Calculated properties

* a-HfO2 with an OH site density of 6.7 sites/nm², reaction [C2H2N3]* + HfCp(NMe2)3 → NMe2* + [C2H2N3]Hf(C5H5)(NMe2)2* (HfCp(NMe2)3 = (cyclopentadienyl)tris(dimethylamido)hafnium) at a full inhibitor layer of 1,2,4-triazole (bound by triazole + OH* → C2H2N3* + H2O; 4.2 per nm²), 1.19 nm² cell, gas at 10 Pa: transition-state theory on r2SCAN+rVV10 (remark: not checked against measurements; an unconfirmed saddle; one patch of a glass that a learned potential made; the product can fall back, so it assumes a further step that takes 1 s; with estimated vibrations) log10(r_net / s⁻¹) per site at 150 °C, competing reactions neglected -20.0, log10(r_net / s⁻¹) per site at 250 °C, competing reactions neglected -17.5, log10(r_net / s⁻¹) per site at 350 °C, competing reactions neglected -16.4
* bare cubic TaN(100), distorted, reaction MoOCl4 → MoOCl3* + Cl*, 1.54 nm² cell, gas at 10 Pa: transition-state theory on optB88-vdW//r2SCAN+rVV10 (remark: r2SCAN+rVV10 missed its lab check on sticking probabilities; a bond of the adsorbed molecule is much longer than in the gas; a structure isn't fully relaxed; its electronic state is in doubt; other bonds change too; the ideal slab's distortion is peculiar to this cell) log10(r_net / s⁻¹) per site at 150 °C, competing reactions neglected 4.2, log10(r_net / s⁻¹) per site at 250 °C, competing reactions neglected 4.1, log10(r_net / s⁻¹) per site at 350 °C, competing reactions neglected 3.8, log10(r_net / s⁻¹) per site at 450 °C, competing reactions neglected 3.4
* bare W(110) slab, reaction [C4H7O]* + Mo(cht)(CO)3 → [C4H7O]Mo(cht)(CO)2* + CO (Mo(cht)(CO)3 = tricarbonyl(cycloheptatriene)molybdenum) at a full inhibitor layer of butanal (bound by butanal → C4H7O* + ½ H2; 4.0 per nm²), 1.48 nm² cell, gas at 10 Pa: transition-state theory on optB88-vdW//r2SCAN+rVV10 (remark: not checked against measurements; a spectator ligand has slipped on or left its metal; an unconfirmed saddle; the separated products may be too high; the top may be a constrained point on the way into the layer; with estimated vibrations) log10(r_net / s⁻¹) per site at 150 °C, competing reactions neglected -24.4, log10(r_net / s⁻¹) per site at 250 °C, competing reactions neglected -20.7, log10(r_net / s⁻¹) per site at 350 °C, competing reactions neglected -18.1
* amorphous SiO2 with 4.1 OH per nm², reaction O-H* + Mo(NMe2)4 → O-Mo(NMe2)3* + HNMe2 (Mo(NMe2)4 = tetrakis(dimethylamido)molybdenum) at a full inhibitor layer of bis(dimethylamino)dimethylsilane (bound by SiMe2(NMe2)2 + H* → SiC4H12N* + C2H7N; 2.1 per nm²), 1.45 nm² cell: optB88-vdW//r2SCAN+rVV10 (remark: not checked against measurements; one patch of a glass that a learned potential made; the slab has a lower form) adsorbed-product state energy with respect to the isolated reactants -0.43 eV, ΔE_rxn (separated reactants → separated products) 0.11 eV
* bare Cu(111) slab, SiH3(NSi2H6) adsorbed on a full inhibitor layer of aniline (bound by aniline → C6H6N* + ½ H2; 5.4 per nm²), 1.48 nm² cell: optB88-vdW//r2SCAN+rVV10 (remark: not checked against measurements) molecular ΔE_ads (negative for binding) -0.50 eV
* wurtzite-structure (B4) CoO(0001) with 5.7 bridging OH per nm², standing in for the native oxide of cobalt, tricarbonyl(trimethylenemethane)ruthenium adsorbed on a full inhibitor layer of ethanol (bound by EtOH + OH* → C2H5O* + H2O; 5.7 per nm²), less one molecule per cell,, 1.40 nm² cell, gas at 10 Pa: transition-state theory on HSE06-D3(BJ)//r2SCAN+rVV10 (remark: not checked against measurements; with estimated vibrations) log10(θ) at adsorption-desorption equilibrium for the intact molecule, 250 °C, reactions ignored -10.5
* silicon (100)-(2×1) surface in which every dimer carries one NH2 group and one hydrogen atom (NH2 always on the same side of the row), reaction [C4H9S]* + MoO2Cl2 → Cl* + [C4H9S]MoO2Cl at a full inhibitor layer of butanethiol (bound by BuSH + NH2* → C4H9S* + NH3; 3.4 per nm²), 1.18 nm² cell: r2SCAN+rVV10 (remark: an unconfirmed saddle) transition-state Mo–S distance (reacting atoms) 2.43 Å, transition-state Cl–Si distance (reacting atoms) 2.47 Å, transition-state Mo–Cl distance (reacting atoms) 2.60 Å, transition-state S–Si distance (reacting atoms) 2.66 Å
* bare Mo(110) slab, Si(NCO)4 adsorbed on a full inhibitor layer of aniline (bound by aniline → C6H6N* + ½ H2; 2.6 per nm²), less one molecule per cell,, 1.54 nm² cell, gas at 10 Pa: transition-state theory on optB88-vdW//r2SCAN+rVV10 (remark: not checked against measurements; with estimated vibrations) log10(θ) at adsorption-desorption equilibrium for the intact molecule, 250 °C, reactions ignored 0.0
* bare NiSi(010), in the setting Pnma, whose b is the shortest axis, reaction Ru(tmm)(CO)3 → Ru(tmm)(CO)2* + CO* (Ru(tmm)(CO)3 = tricarbonyl(trimethylenemethane)ruthenium) at a full inhibitor layer of butanethiol (bound by BuSH → C4H9S* + H*; 4.4 per nm²), 1.13 nm² cell, gas at 10 Pa: transition-state theory on optB88-vdW//r2SCAN+rVV10 (remark: not checked against measurements; a by-product's leaving isn't counted; the product can fall back, so it assumes a further step that takes 1 s; the slab has a lower form; with estimated vibrations) log10(r_net / s⁻¹) per site at 150 °C, competing reactions neglected -28.0, log10(r_net / s⁻¹) per site at 250 °C, competing reactions neglected -25.6, log10(r_net / s⁻¹) per site at 350 °C, competing reactions neglected -24.0
* bare Pt(111) slab, reaction [C2H3O2]* + Ru(tmm)(CO)3 → [C2H3O2]Ru(tmm)(CO)2* + CO (Ru(tmm)(CO)3 = tricarbonyl(trimethylenemethane)ruthenium) at a full inhibitor layer of acetic acid (bound by AcOH → C2H3O2* + ½ H2; 7.2 per nm²), 1.67 nm² cell: r2SCAN+rVV10 (remark: not checked against measurements) adsorbed-product state energy with respect to the isolated reactants 1.14 eV, ΔE_rxn (separated reactants → separated products) 1.15 eV
* TiN(111) ending in a complete oxygen layer at the would-be nitrogen sites, with every third O atom bonded to H, reaction O-H* + Ru(cymene)(chd) → O-Ru(cymene)(chd·H)* (Ru(cymene)(chd) = (1,3-cyclohexadiene)(p-cymene)ruthenium), 0.93 nm² cell: optB88-vdW//r2SCAN+rVV10 (remark: r2SCAN+rVV10 missed its lab check on barriers; a higher saddle may lie on the way; crowded by its periodic images) activation barrier relative to the adsorbed state 1.18 eV, transition-state level, with the zero of energy at the separated reactants -0.35 eV
* hydroxylated hexagonal La2O3(0001), with 10.0 OH per nm², reaction MoO2Cl2 → MoO2Cl* + Cl* at a full inhibitor layer of butanethiol (bound by BuSH + OH* → C4H9S* + H2O; 5.8 per nm²), 1.20 nm² cell: r2SCAN+rVV10 (remark: not checked against measurements; from a constrained structure, not a true saddle; the slab has a lower form; the surface has many forms, and lower ones may exist) transition-state level, with the zero of energy at the separated reactants 1.09 eV, activation barrier relative to the adsorbed state 1.41 eV, shift of the transition-state energy by the inhibitor, inhibited less uninhibited surface, each at its best site 4.14 eV
* bare CoSi2(111), ending in a Si-Co-Si trilayer, reaction Hf(NMe2)4 → Hf(NMe2)3* + NMe2* (Hf(NMe2)4 = tetrakis(dimethylamido)hafnium) at a full inhibitor layer of aniline (bound by aniline → C6H6N* + H*; 3.6 per nm²), 1.10 nm² cell, gas at 10 Pa: transition-state theory on optB88-vdW//r2SCAN+rVV10 (remark: not checked against measurements; a surface atom is drawn up, over an unknown barrier; from a constrained structure, not a true saddle; the final products' energy is unknown; with estimated vibrations) log10(r_net / s⁻¹) per site at 150 °C, competing reactions neglected -41.8, log10(r_net / s⁻¹) per site at 250 °C, competing reactions neglected -35.3, log10(r_net / s⁻¹) per site at 350 °C, competing reactions neglected -30.9
* bare Cu(111) versus methylated amorphous SiO2 (SiOCH model) with 2.8 Si-CH3 per nm² and 1.4 OH per nm², initial uptake of (cyclopentadienyl)trimethoxohafnium with no inhibitor, precursor at 10 Pa: transition-state theory on r2SCAN+rVV10 (no better than guessing on published processes) (remark: this method missed its lab check on sticking probabilities; first steps on ideal surfaces, not a film's selectivity; one patch of a glass that a learned potential made; the slab may have a lower form; this approach missed its lab check on selectivity) log10 uptake rate on Cu(111) minus log10 uptake rate on SiOCH at 150 °C -1.1
* a-Al2O3 with an OH site density of 7.2 sites/nm², reaction [C6H5N]H* + InCp → [C6H5N]In* + CpH (InCp = (cyclopentadienyl)indium) at a full inhibitor layer of aniline (bound by aniline + OH* → C6H6N* + H2O; 4.5 per nm²), less one molecule per cell,, 1.11 nm² cell, gas at 10 Pa: transition-state theory on optB88-vdW//r2SCAN+rVV10 (remark: not checked against measurements; one patch of a glass that a learned potential made; the slab has a lower form; with estimated vibrations) log10(r_net / s⁻¹) per site at 150 °C, competing reactions neglected -8.6, log10(r_net / s⁻¹) per site at 250 °C, competing reactions neglected -6.9, log10(r_net / s⁻¹) per site at 350 °C, competing reactions neglected -5.7
* clean Cu(111) vs. amorphous HfO2 with 6.7 OH/nm², initial uptake of dicarbonyl(cyclopentadienyl)cobalt with no inhibitor, precursor at 10 Pa: transition-state theory on optB88-vdW//r2SCAN+rVV10 (no better than guessing on published processes) (remark: r2SCAN+rVV10 missed its lab check on sticking probabilities; first steps on ideal surfaces, not a film's selectivity; one patch of a glass that a learned potential made; the limits are for a further step that takes 1 s or no time; this approach missed its lab check on selectivity; uptake on Cu(111) may be too high; uptake on HfO2 is rough) lower limit of log_10[R_uptake(Cu(111))/R_uptake(HfO2)] at 150 °C 7.3, lower limit of log_10[R_uptake(Cu(111))/R_uptake(HfO2)] at 250 °C 3.5, lower limit of log_10[R_uptake(Cu(111))/R_uptake(HfO2)] at 350 °C 2.5, upper end of the range of log10(rate on Cu(111) / rate on HfO2) for uptake at 150 °C 12.3, upper end of the range of log10(rate on Cu(111) / rate on HfO2) for uptake at 250 °C 10.8, upper end of the range of log10(rate on Cu(111) / rate on HfO2) for uptake at 350 °C 9.6
* hydroxylated rutile SnO2(110) with terminal and bridging OH at 4.7 and 4.7 per nm² respectively, reaction O-[C3H9Si]* + HfCl4 → O-HfCl3* + [C3H9Si]Cl at a full inhibitor layer of (dimethylamino)trimethylsilane (bound by SiMe3(NMe2) + H* → SiC3H9* + C2H7N; 2.3 per nm²), 1.29 nm² cell: HSE06-D3(BJ)//r2SCAN+rVV10 (remark: not checked against measurements; sensitive to the slab's thickness) adsorbed-product state energy with respect to the isolated reactants -0.38 eV, ΔE_rxn (separated reactants → separated products) -0.37 eV
* bare Ru(0001), reaction C8H17S* → C8H17* + S* at a full inhibitor layer of 1-octanethiol (bound by OctSH → C8H17S* + ½ H2; 5.7 per nm²), 1.57 nm² cell: transition-state theory on rev-vdW-DF2//r2SCAN+rVV10 (remark: r2SCAN+rVV10 missed its lab check on layers' densities and losses; the products may lie far above their lowest places; with estimated vibrations) base-10 logarithm of the reverse rate coefficient in s⁻¹ at 250 °C 10.4
* a-Ta2O5 with an OH site density of 4.7 sites/nm², reaction O-[C5H13O2Si]* + MoCl5 → O-MoCl4* + [C5H13O2Si]Cl at a full inhibitor layer of trimethoxy(propyl)silane (bound by Si(nPr)(OMe)3 + H* → SiC5H13O2* + CH4O; 1.6 per nm²), 1.27 nm² cell: r2SCAN+rVV10 (remark: an unconfirmed saddle; one patch of a glass that a learned potential made; the slab has a lower form) transition-state Si–Cl distance (reacting atoms) 2.27 Å, transition-state Mo–O distance (reacting atoms) 1.80 Å, transition-state Si–O distance (reacting atoms) 2.13 Å, transition-state Mo–Cl distance (reacting atoms) 2.59 Å
* a-MoO3 with 4.1 OH/nm² (Mo native oxide model), H2 adsorbed on a full inhibitor layer of ethanol (bound by EtOH + OH* → C2H5O* + H2O; 3.4 per nm²), 1.46 nm² cell, gas at 10 Pa: transition-state theory on r2SCAN+rVV10 (remark: this method missed its lab check on layers' densities and losses; one patch of a glass that a learned potential made) log10(θ) at adsorption-desorption equilibrium for the intact molecule, 250 °C, reactions ignored -8.1
* bare Co(0001) slab, reaction [C4H7O]* + MoO2Cl2 → Cl* + [C4H7O]MoO2Cl* at a full inhibitor layer of butanal (bound by butanal → C4H7O* + ½ H2; 6.1 per nm²), less one molecule per cell,, 1.47 nm² cell, gas at 10 Pa: transition-state theory on optB88-vdW//r2SCAN+rVV10 (remark: not checked against measurements; from a constrained structure, not a true saddle; the product can fall back, so it assumes a further step that takes 1 s; the reference layer relaxed to a lower form; the top may be a constrained point on the way into the layer; with estimated vibrations) log10(r_net / s⁻¹) per site at 250 °C, competing reactions neglected -1.9, log10(r_net / s⁻¹) per site at 400 °C, competing reactions neglected -4.4, log10(r_net / s⁻¹) per site at 550 °C, competing reactions neglected -6.0
* Si0.5Ge0.5(100)-(2×1), with one H on each dimer atom, reaction Ge-H* + SiCl4 → Ge-Cl* + SiHCl3, 1.22 nm² cell: optB88-vdW//r2SCAN+rVV10 (remark: r2SCAN+rVV10 missed its lab check on barriers; one random arrangement of the alloy) activation barrier relative to the adsorbed state 1.36 eV, transition-state level, with the zero of energy at the separated reactants 0.93 eV
* NH2/OH/NH-terminated amorphous Si2N2O (1.7, 3.4 and 3.4 groups/nm², respectively), reaction Ru(dmbd)(CO)3 → Ru(dmbd)(CO)2* + CO (Ru(dmbd)(CO)3 = tricarbonyl(2,3-dimethylbutadiene)ruthenium), 1.18 nm² cell: ωB97M-V//r2SCAN+rVV10 (remark: r2SCAN+rVV10 missed its lab check on barriers; its edge-sharing tetrahedra may be unusually reactive; one patch of a glass that a learned potential made; the slab has a lower form) activation barrier relative to the adsorbed state 1.77 eV, transition-state level, with the zero of energy at the separated reactants 0.88 eV
* Ru(0001) surface covered by disordered RuO2 with 3.8 OH/nm² (Ru native-oxide model), reaction C3H9OSi* + H2O → C3H10OSi + OH* at a full inhibitor layer of (dimethylamino)trimethylsilane (bound by SiMe3(NMe2) + H* → SiC3H9* + C2H7N; 2.5 per nm²), 1.57 nm² cell: RPBE//r2SCAN+rVV10 (remark: r2SCAN+rVV10 missed its lab check on layers' densities and losses; its electronic state is in doubt; one patch of a glass that a learned potential made) ΔE_rxn (separated reactants → separated products) -0.67 eV
* AlN(0001), with NH2 on three in four of the top Al atoms and NH3 on the rest, carrying the product of N-H* + Ru(EtCp)(dmpd) → N-Ru(EtCp)* + Hdmpd, H2 adsorbed, 1.00 nm² cell: transition-state theory on r2SCAN+rVV10 (remark: not checked against measurements; the polar slab has an unscreened field; the precursor's own reaction is doubtful) Arrhenius E_des for intact molecular desorption at 250 °C 0.04 eV, log10 of the pre-exponential for desorption of the adsorbed molecule without reaction, in s⁻¹, at 250 °C 12.0, log10 of the rate coefficient for molecular desorption in s⁻¹ at 150 °C 11.5, log10 of the rate coefficient for molecular desorption in s⁻¹ at 250 °C 11.6, log10 of the rate coefficient for molecular desorption in s⁻¹ at 350 °C 11.7, log10 of the rate coefficient for molecular desorption in s⁻¹ at 450 °C 11.7